r2SCAN+rVV10 predicts that Cl4Cs2F2Hf (C2/m) has an E_form of -2.85 eV/atom.
r2SCAN+U predicts that B2GeNiO6 (R-3) has a boron 2p occupation number per atom of 1.0, a mean energy of the filled boron 2p states measured from the valence band edge of -4.97 eV, an oxygen 2p occupation number per atom of 5.0 and a mean energy of the filled oxygen 2p states measured from the valence band edge of -3.30 eV.
r2SCAN+U gives F8Fe5O4 (Cmmm) an iron 3d occupation number per atom of 5.6, a mean energy of the filled iron 3d states measured from the valence band edge of -5.59 eV, an oxygen 2p occupation number per atom of 5.1, a mean energy of the filled oxygen 2p states measured from the valence band edge of -2.27 eV, a fluorine 2p occupation number per atom of 5.7 and a mean energy of the filled fluorine 2p states measured from the valence band edge of -3.41 eV.
r2SCAN gives BiPPd3 (Imma) an unscreened Drude plasma energy of 4.34 eV, a minimum unscreened ħω_p over polarizations of 4.09 eV, a lowest plasmon frequency of 12.75 eV, a solar absorptance of an opaque sample of 43 %, a visible transmittance T_vis at a film thickness of 10 nm of 21 % and a bandwidth of hyperbolic dispersion of 0.00 eV.
HSE06 predicts that 21H-carborundum has a calculated direct gap Eg^dir of 3.70 eV and a calculated E_gap with SO coupling of 2.49 eV. Measurements on SiC (3C, F-43m) find a smallest direct gap of 6.0 eV (298 K). Measurements on SiC (4H, P63mc) find a band gap of 3.23 eV (approximate).
r2SCAN+rVV10 gives BaCa3Pt (Pmn21) an E_form of -0.45 eV/atom.
r2SCAN predicts that La2PdAl4Ge2 (I4/mmm) has a partial DOS of La 5d states at EF per eV and La atom of 0.85, a partial DOS of La 4f states at EF per eV and La atom of 0.15, a partial DOS of Pd 4d states at EF per eV and Pd atom of 0.12, a partial DOS of Al 3p states at EF per eV and Al atom of 0.17, a partial DOS of Ge 4s states at EF per eV and Ge atom of 0.020 and a partial DOS of Ge 4p states at EF per eV and Ge atom of 0.35.
r2SCAN gives AsBa2InPt6 (R-3m) a worst-axis resistivity scaling figure of merit ρ0 × λ of 91.9 ×10⁻¹⁶ Ω m².
r2SCAN gives Ge6Rh7Zr4 (Im-3m) an interband ε2 at 3 eV of 17 and an interband ε2 at 5 eV of 11.
r2SCAN+rVV10 shifted to the HSE06 gap predicts that SrTe (P63/mmc) has a refractive index perpendicular to the c axis at 589 nm of 2.46 and an index of refraction for c-polarized light (589 nm) of 2.49. Experimentally, SrTe (Fm-3m) has a refractive index of 2.408 (at 589 nm).
r2SCAN+rVV10 gives Br5ClCs2Ru (I4mm) a mean atomic volume of 32.4 Å³ per atom.
r2SCAN+rVV10 gives C8H24MnN2Se10Sn4 (I-4) an average N Bader charge of -1.06 e, an average H Bader charge of 0.08 e, an average Mn Bader charge of 1.12 e, an average Sn Bader charge of 1.27 e, an average C Bader charge of 0.23 e and an average Se Bader charge of -0.78 e.
r2SCAN+rVV10 predicts that C3H3O2N4I (P-1) has a calculated direct gap Eg^dir of 2.24 eV and a calculated E_gap with SO coupling of 2.11 eV.
r2SCAN+U predicts that F9K3Ni2Sr (P-3m1) has a Vzz(Sr) of -8.94 ×10²¹ V/m², a (Vxx − Vyy)/Vzz at the Sr site of 0.00, a magnitude of CQ(Sr) of 66.0 MHz, a position of the highest-frequency peak in the strontium NQR spectrum of 11.0 MHz, a Vzz(Ni) of 0.109 ×10²¹ V/m² and a (Vxx − Vyy)/Vzz at the Ni site of 0.00.
r2SCAN gives Sr2MgRh2 (Immm) an ωp of 3.84 eV, a √⟨v_F²⟩ of 5.92 ×10⁵ m/s, a ρ0λ product of 20.4 ×10⁻¹⁶ Ω m², a smallest intraband plasma frequency of 3.17 eV, a largest principal plasma frequency of 4.44 eV and a figure of merit ρλ along the optimal transport axis of 16.8 ×10⁻¹⁶ Ω m².
r2SCAN+rVV10 gives Bi2PSeY4 (P2/m) an yttrium 4d occupation number per atom of 2.0, a bismuth 6s occupation number per atom of 1.6, a bismuth 6s band centre (filled states only, Fermi level at zero) of -11.16 eV, a bismuth 6p occupation number per atom of 3.8, a bismuth 6p band centre (filled states only, Fermi level at zero) of -2.55 eV and a phosphorus 3p occupation number per atom of 4.0.
r2SCAN predicts that Au2Hf3Zr (P4mm) has a partial DOS of Hf 5d states at EF per eV and Hf atom of 0.27, a partial DOS of Zr 4d states at EF per eV and Zr atom of 0.32 and a partial DOS of Au 5d states at EF per eV and Au atom of 0.045.
r2SCAN+U shifted to the HSE06 gap gives CuF4Ni (P21/c) a n(0) of 1.55, a high-frequency dielectric constant of 2.41, a 589 nm refractive index of 1.57, a birefringence in the long-wavelength limit of 0.036, a birefringence Δn at 589 nm of 0.039 and a constringence of 54.
r2SCAN+U gives inverse spinel nickel gallium oxide (Imma) a largest on-site spin moment (sphere-integrated) of 1.68 Bohr magnetons and a total energy of the lowest non-AM ordering minus that of the lowest AM ordering of -2.9 meV per magnetic atom.
r2SCAN gives Al8Y (I4/mmm) an unscreened Drude plasma energy of 6.31 eV, a lowest plasmon frequency of 15.23 eV, a plasmonic FOM (−Re ε/Im ε) at 633 nm of 0.76, a solar absorptance of an opaque sample of 20 %, a visible transmittance T_vis at a film thickness of 10 nm of 9 % and a bandwidth of hyperbolic dispersion of 0.00 eV.
r2SCAN predicts that Al2CuIr2MgTi2 (P-4m2) has a mean Bader atomic volume of magnesium of 5.2 Å³, a mean Bader atomic volume of titanium of 9.9 Å³, a mean Bader atomic volume of iridium of 30.9 Å³, a mean Bader atomic volume of copper of 14.1 Å³ and a mean Bader atomic volume of aluminum of 7.4 Å³.
r2SCAN predicts that Al8CaMn4 (I4/mmm) has a magnitude of CQ(Mn) of 46.8 MHz and a position of the highest-frequency peak in the manganese NQR spectrum of 13.6 MHz.
r2SCAN predicts that BaGePdSi2 (I4mm) has an ωp of 4.86 eV, a √⟨v_F²⟩ of 7.55 ×10⁵ m/s, a ρ0λ product of 16.8 ×10⁻¹⁶ Ω m², a smallest intraband plasma frequency of 3.54 eV, a largest principal plasma frequency of 5.40 eV and a figure of merit ρλ along the optimal transport axis of 14.2 ×10⁻¹⁶ Ω m².
r2SCAN+U gives O6VWZn2 (P21/c) an average electron effective mass of 2.00 m_0.